First-principles data

1. amorphous Si3N4, surface groups: 4.3 NH2/nm² + 4.3 NH/nm², reaction N-H* + MoOF4 → N-MoOF3* + HF at a full inhibitor layer of acetylacetone (enol) (bound by Hacac + NH2* → C5H7O2* + NH3; 3.4 per nm²), 1.16 nm² supercell, gas pressure 10 Pa: transition-state theory on optB88-vdW//r2SCAN+rVV10 (remark: not checked against measurements; its edge-sharing tetrahedra may be unusually reactive; one patch of a glass that a learned potential made; the slab has a lower form; with estimated vibrations) EA (Arrhenius) for volatile product desorption at 400 °C 0.18 eV, log10 of the desorption rate constant of the gaseous product in s⁻¹ at 400 °C 12.9
2. amorphous Ta2O5 with 4.7 OH per nm², reaction O-H* + Ru(EtCp)(dmpd) → O-Ru(EtCp)* + Hdmpd (Ru(EtCp)(dmpd) = (2,4-dimethylpentadienyl)(ethylcyclopentadienyl)ruthenium), 1.27 nm² cell, gas at 10 Pa: transition-state theory on optB88-vdW//r2SCAN+rVV10 (remark: r2SCAN+rVV10 missed its lab check on sticking probabilities; a lower path may exist; one patch of a glass that a learned potential made; the product can fall back, so it assumes a further step that takes 1 s; the saddle may be that of another motion; the slab has a lower form; with estimated vibrations) log10 of the net turnover frequency in s⁻¹ at 150 °C, neglecting competing reactions -4.4, log10 of the net turnover frequency in s⁻¹ at 250 °C, neglecting competing reactions -2.4, log10 of the net turnover frequency in s⁻¹ at 350 °C, neglecting competing reactions -1.2, log10 of the net turnover frequency in s⁻¹ at 450 °C, neglecting competing reactions -0.3
3. a-InGaZnO4 at a low density of 5.24 g/cm³, O atom (bonded to 1 In, 1 Ga and 2 Zn at 1.86 to 2.22 Å), melt-quench model no. 2, without defects: HSE06 on r2SCAN geometries (remark: such values missed their lab check; a learned potential made the glass) ¹⁷O NMR quadrupolar coupling parameter C_Q -3.76 MHz
4. MoOCl3 adsorbate on Mo3Si(110), Si-terminated: detailed balance with unit sticking on r2SCAN+rVV10//rev-vdW-DF2 (remark: the same calculation in rev-vdW-DF2 missed its lab check on binding energies) log10 k_des(200 °C) in s⁻¹ -13.9, log10 k_des(300 °C) in s⁻¹ -8.0, log10 k_des(400 °C) in s⁻¹ -4.0
5. isolated C⁰–Zr⁰ atom pair, lowest state found, E(AB) − E(A) − E(B): scalar-relativistic MP2 (remark: not checked against measurements; less sure, as one determinant describes the pair poorly) energy relative to the separated atoms at R = 0.9 Å 62.34 eV
6. gas-phase reaction CH3CHCHCCH → CH3CCCCH + H2: ωB97M-V//PBE0-D3(BJ) (remark: not checked against measurements) enthalpy change for the reaction at 298 K 168.6 kJ mol⁻¹
7. interstitial O inside the layer in free-standing monolayer BiOCl: r2SCAN+rVV10 (remark: the carrier is lower when delocalised; the same atoms are lower as another defect; such values missed their lab check) (0/-) CTL above the VBM 3.69 eV, (0/-) CTL below the CBM -0.50 eV, ε(0/-1) vs. vacuum -4.02 eV
8. gas-phase DEA reaction RuH2F + e⁻ → RuH2⁻ + F: r2SCAN-D4//ωB97X-D3(BJ) (remark: not checked against measurements; a species has a lower, rearranged form) thermodynamic energy threshold E_thr at 0 K 3.50 eV
9. C-type Y2O3, Mg diffusing interstitially, path: the lowest for long-range travel, charge +2: hybrid DFT (HSE06) (remark: a rival form or path lies close; not checked against measurements) lowest eigenvalue of the saddle-point elastic dipole tensor relative to the orientation-averaged ground state (positive for lattice expansion) -7.8 eV, middle eigenvalue of ΔP = P_saddle − ⟨P_ground state⟩, with ⟨ ⟩ the average over orientations (positive for lattice expansion) 2.3 eV, max. principal value of the migration dipole tensor, transition state minus orientational average of the ground state (> 0 for expansion) 4.5 eV
10. clean CoSi2(111) with the surface stacking sequence Si/Co/Si, C atom (bonded to 3 H and Pt; 6.3 Å above the adsorbate-free surface's top heavy atom) of intact adsorbed Pt(MeCp)Me3, surface coverage 0.91 nm⁻²: RPBE ΔSCF on r2SCAN+rVV10 geometries (remark: not checked against measurements; a charge-transfer final state, so the main line may lie higher) C 1s core-level shift with respect to C bound to 3 H and Pt in gaseous Pt(MeCp)Me3 after adding the adsorbate-free surface's work function -0.03 eV
11. 3C-SiC (F-43m, #216), point defect Cd_C, [defect] = 1×10²⁰ cm⁻³, q = +4, ignoring scattering from mobile carriers: HSE06 (partly with r2SCAN force constants) + T-matrix and Boltzmann transport (remark: the same calculation in r2SCAN missed its lab check on dopants that give free carriers; from a small supercell, whose images affect the defect strongly; rough, as an atom is too loosely held to be harmonic) lattice thermal conductivity at 300 K with defect scattering from the mass difference only 203 W/mK
12. 8-cation-layer CeO2(110) slab (fluorite, Fm-3m) in vacuum, 42 Å² surface cell, 1 × (one O swapped for 2 F) on each of the top and bottom faces: PBEsol on r2SCAN+rVV10 geometries (remark: not checked against measurements) γ_surf (mean of both faces, relative to the crystal and free HF and H2O at 0 K) 0.36 J m-2, energy relative to the bulk cubic (fluorite, Fm-3m) phase and free HF and H2O at 0 K 118.1 meV per cation, reaction energy relative to the bare film per O replaced by 2 F, consuming HF and releasing H2O (negative if favorable) -2.056 eV, abs(E_vac(top face) − E_vac(bottom face)) 0.00 eV
13. Ge-O bond breaking by F⁻(aq) in GeO2 modeled as a Ge(OH)2F-OGe(OH)3 cluster, plus 3 explicit H2O, etchant conc. 1 M, proceeding associatively: r2SCAN-D4/SMD//B3LYP-D4 (remark: this method missed its lab check) Gibbs energy change ΔG for forming the prereaction complex from the separated reactants at 25 °C -14.3 kJ mol⁻¹, G_rel of the 1st TS (forming Ge–F bond, 25 °C, zero at separated reactants) -4.6 kJ mol⁻¹, free energy of intermediate 1 (adduct) at 25 °C with respect to the separated reactants -39.8 kJ mol⁻¹, Gibbs energy at 25 °C of the second transition state, where the germanium–oxygen bond forms, referenced to infinitely separated reactants -7.3 kJ mol⁻¹, Gibbs free energy of the second intermediate (adduct) relative to the separated reactants at 25 °C -21.7 kJ mol⁻¹, relative free energy of TS3 (2 H transfers, 25 °C, isolated reactants = 0) 0.7 kJ mol⁻¹
14. interstitial metal atom, Mg, in a-SiN:H with hydrogen concentration of 20 at.%, total cell charge 0, mean over cells of the lowest-energy site: r2SCAN+rVV10 on r2SCAN geometries (remark: not checked against measurements; the glass is a bond-switching model; the guest binds to a flaw of the glass in some cells) E_sol vs. bulk Mg -1.03 eV, solution energy relative to a free magnesium atom -2.84 eV
15. substitutional N at the O site in a-InGaZnO with In:Ga:Zn = 3:1:2, oxygen site, original nearest neighbors: Ga 1.95 Å, In 2.08 Å, In 2.19 Å, In 2.27 Å: DFT (r2SCAN) (remark: a learned potential made the glass; not checked against measurements, and a related check on crystals missed; one site in one model) (+/-) CTL above the VBM 0.76 eV
16. one Na atom on free-standing pristine monolayer 1T-HfSe2: rev-vdW-DF2 on r2SCAN+rVV10 geometries (remark: the same calculation in r2SCAN+rVV10 missed its lab check; may not be converged) saddle-point energy for permeation relative to the free atom 1.95 eV